Calculated properties

A neutral Si-on-Mo antisite in WMoGe2Si2 [P4/mmm] (24-atom cell) was studied in r²SCAN+SOC, where its DOS within ~0.4 eV of E_F equals 0.294 states/eV per atom.